Simulation summary

Crystal & Theory & Theoretical energy gap [eV] & experiment \\
\hline
zinc-blende MgSe & DD-PBE0 & 4.00 & band gap = 4.05 eV (zinc blende, 300 K) \\